{"formula": "Li9Al4Sn5", "sg": "P-3m1", "xc": "r2SCAN", "formation energy from the elements [eV/atom]": -0.2}
{"formula": "PuPt3Rb2O12", "sg": "R-3m, #166", "xc": "r2SCAN", "formation energy from the elements [eV/atom]": -1.2}
{"formula": "Ba2PaSb3", "sg": "C2/m", "xc": "r2SCAN+rVV10", "formation energy from the elements [eV/atom]": -1.1}
{"formula": "Ca2InBi3", "sg": "C2/c", "xc": "r2SCAN+rVV10", "formation energy from the elements [eV/atom]": -0.6}
{"formula": "AlZn2CuY4", "sg": "R-3m, #166", "xc": "r2SCAN", "formation energy from the elements [eV/atom]": -0.4}
{"formula": "Al4Au3MgY2", "sg": "P-4m2, #115", "xc": "r2SCAN", "formation energy from the elements [eV/atom]": -0.7}
{"formula": "BaNd2Mo4O16", "sg": "C2/c", "xc": "r2SCAN", "formation energy from the elements [eV/atom]": -2.7}
{"formula": "ScYSbTe", "sg": "R3m, #160", "xc": "r2SCAN+rVV10", "formation energy from the elements [eV/atom]": -1.3}
{"formula": "U3PbTl4O12", "sg": "Im-3m, #229", "xc": "r2SCAN", "formation energy from the elements [eV/atom]": -2.4}
{"formula": "monoclinic praseodymium scandium borate", "xc": "r2SCAN", "formation energy from the elements [eV/atom]": -3.3}
{"formula": "TlBaTeBr", "sg": "R-3m", "xc": "r2SCAN+rVV10", "formation energy from the elements [eV/atom]": -1.5}
{"formula": "K2PdI6O18", "sg": "R-3, #148", "xc": "r2SCAN", "formation energy from the elements [eV/atom]": -0.6}
{"formula": "C15H10BrClO", "sg": "P-1", "xc": "r2SCAN+rVV10", "formation energy from the elements [eV/atom]": 0.0}
{"formula": "Pd3Ag2Ga8", "sg": "P2/m", "xc": "r2SCAN", "formation energy from the elements [eV/atom]": -0.2}
{"formula": "PdMnHf4", "sg": "P4/mmm, #123", "xc": "r2SCAN", "formation energy from the elements [eV/atom]": -0.2}
{"formula": "In4BaF12", "sg": "Im-3m, #229", "xc": "r2SCAN", "formation energy from the elements [eV/atom]": -2.8}
{"formula": "Pd4La3Ca3", "sg": "Amm2, #38", "xc": "r2SCAN", "formation energy from the elements [eV/atom]": -0.7}
{"formula": "AlNi4V", "sg": "C2/m, #12", "xc": "r2SCAN", "formation energy from the elements [eV/atom]": -0.3}
{"formula": "SrRb4F6", "sg": "R-3c, #167", "xc": "r2SCAN", "formation energy from the elements [eV/atom]": -3.2}
{"formula": "Pd3Pb2S2", "sg": "R-3m", "xc": "r2SCAN", "formation energy from the elements [eV/atom]": -0.5}
{"formula": "Pt2AgF11", "sg": "I4/mcm, #140", "xc": "r2SCAN", "formation energy from the elements [eV/atom]": -1.4}
{"formula": "Nb2WMo", "sg": "P4/mmm", "xc": "r2SCAN", "formation energy from the elements [eV/atom]": -0.1}
{"formula": "TaNbAuZn", "sg": "Cmm2", "xc": "r2SCAN", "formation energy from the elements [eV/atom]": -0.1}
{"formula": "AgLuBaTeS2", "sg": "P2_1/m, #11", "xc": "r2SCAN+rVV10", "formation energy from the elements [eV/atom]": -1.8}
{"formula": "ScZnSi", "sg": "Pnma", "xc": "r2SCAN", "formation energy from the elements [eV/atom]": -0.6}
{"formula": "Pu3SrBa4O12", "sg": "C2/m, #12", "xc": "r2SCAN+U", "formation energy from the elements [eV/atom]": -3.2}
{"formula": "Ac2GeBr2", "sg": "P-3m1, #164", "xc": "r2SCAN+rVV10", "formation energy from the elements [eV/atom]": -1.7}
{"formula": "Co2KSe3", "sg": "P2_1/m, #11", "xc": "r2SCAN", "formation energy from the elements [eV/atom]": -0.6}
{"formula": "Ba2PdPt4Sn3", "sg": "P-4m2", "xc": "r2SCAN", "formation energy from the elements [eV/atom]": -0.7}
{"formula": "ZrU2K2S6", "sg": "C2/m, #12", "xc": "r2SCAN+rVV10", "formation energy from the elements [eV/atom]": -1.8}
{"formula": "C6H8O4", "sg": "P1", "xc": "r2SCAN+rVV10", "formation energy from the elements [eV/atom]": -0.5}
{"formula": "Ga2SrAs2", "sg": "P6_3/mmc, #194", "xc": "r2SCAN", "formation energy from the elements [eV/atom]": -0.8}